Computed values

r²SCAN run on ZB InP, Li at the In position (Li_In), charge -2 finished: lithium–phosphorus distance for the 4 closest phosphorus neighbors = 2.45 angstrom, force constant k of the Li–P stretch (4 nearest P atoms) = 2.5 eV/Å²